Task: estimate the LDA result for GeSc2Se2Te2 [Imm2].
Answer: atomic volume 24.5 Å3/atom